Simulation summary

| crystal | case | method | remark | isotropic HFCC of magnesium-25 [MHz] | b(²⁵Mg) = (A∥ − a)/2 [MHz] |
|---|---|---|---|---|---|
| rock-salt magnesium monoxide | Mg-site B next to Mg-site Na, charge +1, spin 1/2, about C1 symmetry, nucleus: Mg with 6 O at 2.02 to 2.12 Å, 2.11 Å from the atom with the most spin | DD-PBE0 on HSE06 geometries | the isotropic part lacks core polarization | 4.54 | -0.89 |